EAM (force field) run on Co2NiPd3 (space group P1, No. 1) finished: volume = 13.2 Å³ per atom
DFT-PBEsol run on K4Zn2PbSn (space group Amm2) finished: volume = 34.8 Å³ per atom
hybrid DFT (HSE06) run on Ca2Ga4Ge4LaY (space group C2/m, No. 12) finished: volume = 22.9 Å³ per atom
PET-OMAD-S (machine-learned potential) run on Al3In2P3Sb2 (space group R3m, No. 160) finished: volume = 25.6 Å³ per atom
DFT (r2SCAN) run on Ir3P8Rh (space group P1, No. 1) finished: volume = 15.2 Å³ per atom
r2SCAN+D3(BJ) run on NiPt3S8 (space group R-3m, No. 166) finished: volume = 19.1 Å³ per atom
PET-OMat-S (machine-learned potential) run on Pd7PtRu (space group Imm2, No. 44) finished: volume = 15.1 Å³ per atom
DFT-PBEsol run on HfIr5Al4 (space group P4/mmm) finished: volume = 14.1 Å³ per atom